Simulation summary

Hf$_{3}$SSe$_{2}$Te$_{3}$ [P3m1] was studied in rev-vdW-DF2, where its near-Fermi-level density of states (DOS, window half-width ≈ 0.2 eV) equals 0.196 states/eV per atom.